Calculated properties

r2SCAN meta-GGA gives wurtzite gallium(III) phosphide (+1.5% biaxial strain in the (0001) plane) a relative change in the (0001) interplanar spacing of -0.494 %.